Calculated properties

DFT-PBEsol run on (11-20) Na2ThF6 surface in P-31m, film thickness 8.4 Å finished: ionization potential (IP) = 7.05 eV